α-cristobalite SiO2(101) with 4.9 Si-H per nm², recoil ejection of SiH from the surface, entire SiH fragment knocked perpendicularly away from the surface, initially held by 3 Si–O bonds with its Si atom 1.35 Å lower than the highest atom, lateral cell area 1.63 nm², 0 K by r²SCAN => mean length of its Si-O bonds to the surface (before the kick) 1.62 Å, Si-H bond length within the group (before the kick) 1.47 Å, net charge of the group from Bader analysis before the impulse 2.44 e, Bader effective charge of the struck silicon atom before momentum transfer 3.09 e, pre-recoil average Bader net charge of the oxygen atoms bonded to it -1.62 e